DFT results

CaLuNO in Pmma by DFT-r2SCAN → mean electron effective mass 0.36 electron masses
GaAlIn₂Te₄ in Cm by MS0 → mean electron effective mass 0.38 electron masses
Sn3ZnO4 in Amm2 by r²SCAN+D3(BJ) → mean electron effective mass 0.35 electron masses
Ga₃BP₃Sb in Amm2 by DFT-r2SCAN (remark: doubtful) → mean electron effective mass 0.30 electron masses
AlCd₂CuS₄ in I4̄ by r²SCAN+D4 → mean electron effective mass 0.19 electron masses
Sc₂O₂S in P3̄m1 by DFT-r2SCAN → mean electron effective mass 0.80 electron masses
Zn₇CdS₆Se₂ in P3m1 by DFT-r2SCAN → mean electron effective mass 0.19 electron masses
BaHfS3 in Cmmm by TASK (remark: doubtful) → mean electron effective mass 0.34 electron masses
MgSbSe₂Br in C2/m by DFT-PBEsol → mean electron effective mass 0.29 electron masses
AlMgSiN₃ in P2₁ by HSEsol → mean electron effective mass 0.35 electron masses
WHfNa₂O₆ in R3̄ by DFT-r2SCAN (remark: doubtful) → mean electron effective mass 0.56 electron masses
Cs2Ag2Si3C in Pmm2 by DFT-PBEsol → mean electron effective mass 0.37 electron masses
Ag4PbSiS6 in Cm by mBJ → mean electron effective mass 0.34 electron masses
Ba₄N₂HI in R3̄m by DFT-r2SCAN → mean electron effective mass 0.75 electron masses
Ca3AtI5 in R3 by rVV10 → mean electron effective mass 0.69 electron masses
NaCuS in P-6m2 by DFT (LDA) (remark: doubtful: the gap is so narrow that the bands may be inverted) → mean electron effective mass 0.10 electron masses
Ag₂K₂Rb₂AsP in Pm by DFT (LDA) → mean electron effective mass 0.33 electron masses
SnCa₂GeTe₄ in P2/m by DFT-PBEsol → mean electron effective mass 0.19 electron masses
MgB₂S₄ in I4/m by DFT-r2SCAN → mean electron effective mass 0.61 electron masses
AuK₃O₂ in Ibam by r²SCAN+D3(BJ) → mean electron effective mass 1.02 electron masses
LaSr₂NaSe₄ in P2/m by DFT-r2SCAN → mean electron effective mass 0.49 electron masses
AuCsO₂ in C2/m by DFT-PBEsol (remark: doubtful: two programs disagree under PBEsol) → mean electron effective mass 0.94 electron masses
PbSi₄C₅ in Imm2 by DFT (LDA) (remark: doubtful) → mean electron effective mass 0.30 electron masses
LiTaRuGe in F-43m by WC → mean electron effective mass 0.38 electron masses
Al₂Cu₂S₃Te in C2 by MVS → mean electron effective mass 0.32 electron masses
Ba₄Po₃S in Pm3̄m by DFT-PBEsol → mean electron effective mass 0.35 electron masses
Ca6Se3TeS2 in C2/m by mBJ (remark: doubtful) → mean electron effective mass 0.47 electron masses
Ag₂N₂C₂SO in Pm by r²SCAN+D3(BJ) → mean electron effective mass 0.68 electron masses
YCuOTe in P4/nmm by DFT-r2SCAN → mean electron effective mass 1.20 electron masses
ZnSr₂O₃ in Pnma by r²SCAN+D3(BJ) → mean electron effective mass 0.34 electron masses
ZnTl₂F₄ in I4/mmm by HSEsol → mean electron effective mass 0.43 electron masses
Zn₂Mg₅O₇ in I4/mmm by AM05 → mean electron effective mass 0.30 electron masses